First-principles data

TiRuS3 (#6)
functional: r²SCAN+rVV10
magnetic moment: 0.0 μB/atom